Computed values

Calculations on Au3CuIn2 (P-6m2, no. 187) (under an applied pressure of 12 GPa) with SevenNet-0 (machine-learned potential) yield a volume of 16.9 Å^3/atom.